Computed values

* amorphous Ga2O3, Ga atom (neighbours O at 1.81, 1.85 and 1.88 Å; H at 1.56 Å; nearest metal Ga at 3.08 Å; 1.56 Å from the defect) at an O vacancy holding one H (charge 0; as H on metal; the missing O was bonded to 3 Ga; nearest metals Ga at 1.9 Å, Ga at 2.1 Å, Ga at 2.3 Å, Ga at 3.1 Å and Ga at 3.1 Å): HSE06 on r2SCAN geometries (remark: not checked against measurements; a learned potential made the glass; this method's Ga and In couplings were 30 to 70% too small in two measured radicals; the isotropic part lacks core polarization; this form is never the stable one in HSE06) a_iso for ⁶⁹Ga 399 MHz, smallest-magnitude ⁶⁹Ga A-tensor principal value 388 MHz, ⁶⁹Ga HFC tensor principal value of intermediate magnitude 388 MHz, ⁶⁹Ga hyperfine tensor eigenvalue of greatest magnitude 422 MHz
* amorphous oxide of Ga and Zn in the atomic ratio 2:1, Ga atom (neighbours O at 1.82, 1.84, 1.88 and 1.89 Å; nearest metal Ga at 2.94 Å; 4.28 Å from the defect) at an O vacancy holding one H (charge 0; as H on metal; the missing O was bonded to 2 Ga and 1 Zn; nearest metals Ga at 1.8 Å, Ga at 2.0 Å, Zn at 2.4 Å, Ga at 3.6 Å and Ga at 3.6 Å): LAK on r2SCAN geometries (remark: not checked against measurements; a learned potential made the glass; it may ionize in a larger cell; the isotropic part lacks core polarization; this form is never the stable one in HSE06) a_iso for ⁶⁹Ga 89.0 MHz, smallest-magnitude ⁶⁹Ga A-tensor principal value 86.0 MHz, ⁶⁹Ga HFC tensor principal value of intermediate magnitude 86.0 MHz, ⁶⁹Ga hyperfine tensor eigenvalue of greatest magnitude 96.0 MHz